Calculated properties

Q: What does rev-vdW-DF2 give for TiF4 adsorbed on Al-terminated Al3Ti(110) precovered with 3.6 CH3CH(CH2)CH3 per nm² (1.4 nm² cell)?
A: The shortest bond from adsorbate Ti to surface Ti is 2.62 Å, the closest Ti(ads)–Al(surf) contact is 2.83 Å, the closest F(ads)–Al(surf) contact is 1.85 Å and the max. Ti-F bond length (adsorbate) is 2.00 Å.